According to RPBE-D3//r²SCAN+rVV10, AlMe2(OiPr) adsorbed on bare Si(100), with buckled dimers (p(2×2)) (molecular adsorbate, areal density 0.85 nm⁻²) (remark: the same calculation in r2SCAN+rVV10 missed its lab check; counts from the monomer, though the vapour can be largely dimers; at best metastable, as a reacted form is lower in r2SCAN+rVV10) has an energy of adsorption, negative when adsorption is favorable of -2.31 eV.